DFT results

Task: estimate the r²SCAN+rVV10 result for the reaction SiMe3(NMe2) → SiMe3* + NMe2* (SiMe3(NMe2) = (dimethylamino)trimethylsilane) on bare amorphous Al2O3 (1.11 nm² cell) (remark: one patch of a glass that a learned potential made).
Answer: dTS(Si–O) of the bond formed in the reaction 1.88 Å, dTS(N–Al) of the bond formed in the reaction 1.88 Å, dTS(Si–N) of the bond cleaved in the reaction 2.09 Å, lower bound on the imaginary frequency along the reaction coordinate at the transition state 52 cm⁻¹ and zero-point energy correction to the transition-state energy relative to the separated reactants 0.07 eV

Q: What does r2SCAN give for a Zn atom (neighbours O at 1.89, 1.95 and 1.97 Å; nearest metal Ga at 2.85 Å; 1.75 Å from the defect) at an O vacancy (charge +1; the missing O was bonded to 2 Ga and 1 Zn; nearest metals Zn at 1.8 Å, Ga at 1.8 Å, Ga at 2.9 Å, Ga at 3.2 Å and Ga at 3.2 Å) in amorphous In-Ga-Zn-O (In:Ga:Zn = 1:2:1) (remark: not checked against measurements; a learned potential made the glass; the isotropic part lacks core polarization; this form is never the stable one in HSE06)?
A: The isotropic HFCC of ⁶⁷Zn is 84.0 MHz, the principal ⁶⁷Zn hyperfine coupling constant of smallest magnitude is 75.0 MHz, the intermediate-magnitude principal value of the ⁶⁷Zn hyperfine tensor is 77.0 MHz and the ⁶⁷Zn hyperfine principal value (largest in magnitude) is 101 MHz.

Q: What does harmonic transition-state theory on RPBE//rev-vdW-DF2 give for the reaction Rh(CH2CHCH2)(CO)2* → Rh(CH2CHCH2)(CO)* + CO* on Al/Rh-terminated RhAl(110)?
A: The decadic logarithm of the forward rate coefficient in s⁻¹ at 200 °C is 10.9, the decadic logarithm of the forward rate coefficient in s⁻¹ at 300 °C is 11.3, the decadic logarithm of the forward rate coefficient in s⁻¹ at 400 °C is 11.5, the log10 of the reverse rate coefficient in s⁻¹ per surface site at 300 °C, for unit coverages of the reacting species is 5.9 and the log10 of the reactive sticking probability at 300 °C is 0.0.

Task: estimate the r²SCAN+rVV10 result for a short-circuited SrRuO3/PbTiO3/SrRuO3 (001) capacitor with a tetragonal P4mm film and RuO2-terminated electrodes (9 cation planes thick, ending in PbO, cubic perovskite SrRuO3 strained to fit the film, abrupt single-domain model, at the interface that the polarization points toward) (remark: not checked against measurements).
Answer: areal density of Pb(film)–Sr(electrode) contacts 6.6 per nm², smallest interatomic separation between film-side Pb and electrode-side Sr 3.96 Å and ⟨d⟩ of Pb(film)–Sr(electrode) contacts 3.96 Å

Q: What does r²SCAN+rVV10 give for monoclinic (P21/c) Hf0.5Zr0.5O2 with La on 6.25% of the cation sites, Al on 6.25% of the cation sites and compensating vacancies on 3.12% of the O sites (stress-free, one quasi-random Hf14Zr14La2Al2O62 cell)?
A: The mean Z* of La is 4.23 e, the mean Z* of Hf is 5.10 e, the mean Z* of Zr is 5.20 e, the mean Z* of Al is 3.32 e and the mean Z* of O is -2.57 e.

Task: estimate the PBEsol result for polar orthorhombic (Pca21) Hf0.5Zr0.5O2 ((011) film at +1% biaxial strain, one quasi-random Hf16Zr16O64 cell, single domain, axis 1 the long one and 3 along the polarization as counted from fluorite) (remark: not checked against measurements).
Answer: e33 -1.50 C/m2, e31 -2.02 C/m2, e32 -1.74 C/m2, e15 -0.36 C/m2 and e24 0.68 C/m2

Task: estimate the r²SCAN molecular dynamics result for one impact of a neutral 14.3 eV Xe atom on bare (111) face of Pt (45° off normal, 0 K slab, initial line of flight 1.59 and 1.69 Å from two Pt atoms of the top layer, depth z positive into the slab from the outermost host atom) (remark: one trajectory, not a mean).
Answer: slab kinetic energy at 1.3 fs 0.00 eV, slab kinetic energy at 16.5 fs 0.00 eV, slab kinetic energy at 30.6 fs 0.00 eV, slab kinetic energy at 44.8 fs 0.00 eV, slab kinetic energy at 59.1 fs 0.01 eV and slab kinetic energy at 74 fs 0.15 eV

Task: estimate the r²SCAN on r²SCAN+rVV10 geometries result for a surface O atom (bonded to H and 2 Hf; donating an H bond to Br; 0.4 Å below the adsorbate-free surface's top heavy atom) beside reacted HBr (split into Br (on Hf) and H (on O)) on aminated m-HfO2(001) with 3.8 bridging NH2/nm² and 3.8 bridging OH/nm² (areal coverage of 0.95 per square nanometer) (remark: the surface is metastable, as it has a lower form; other products may be lower).
Answer: Bader charge on O in the ground state -1.33 e and QTAIM charge of O in the presence of the core hole, including the hole's charge -0.83 e

Q: What does harmonic transition-state theory on r²SCAN+rVV10//rev-vdW-DF2 give for the elementary step CCO* + * → CO* + C* on Rh(111) (remark: the same calculation in rev-vdW-DF2 missed its lab check on barriers; the slab's lower magnetic state isn't used)?
A: The decadic logarithm of the forward rate coefficient in s⁻¹ at 200 °C is 8.7, the decadic logarithm of the forward rate coefficient in s⁻¹ at 300 °C is 9.4, the decadic logarithm of the forward rate coefficient in s⁻¹ at 400 °C is 9.9 and the log10 of the reverse rate coefficient in s⁻¹ per surface site at 300 °C, for unit coverages of the reacting species is 1.0.

Q: What does HSE06 on r²SCAN geometries give for the (111) coherent twin boundary in InSb (F-43m, #216) (rotational twin, εxx = εyy = +2% (x, y in the twin plane)) (remark: not checked against measurements; the cell has little or no gap)?
A: The fault energy per unit area is 19.0 mJ/m².

Q: What does r²SCAN + Landauer transport give for the (101)[010] symmetric tilt grain boundary in θ-CuAl2 doped with interstitial hydrogen (solute coverage 1.08 atoms/nm²) (remark: this method missed its lab check on pure metals' clean boundaries; a lower structure of the clean boundary exists)?
A: The change in specific resistance relative to the clean grain boundary is 0.055 fΩ m², the RA product is 0.724 fΩ m², the ⟨R⟩, average electron reflection probability is 41.4 % and the Landauer conductance per unit area is 0.5719 ×10¹⁵ S/m².

Task: estimate the scalar-relativistic r²SCAN result for the isolated neutral N–Re diatomic system (lowest state found, V(r)/(Z_1Z_2e²/4πε_0r)) (remark: not checked against measurements; lacks spin-orbit coupling, which matters here).
Answer: screening function φ(0.8 Å) 0.0142, screening function φ(0.9 Å) 0.00885, screening function φ(1 Å) 0.00530, screening function φ(1.1 Å) 0.00292, screening function φ(1.2 Å) 0.00130 and screening function φ(1.3 Å) 0.000189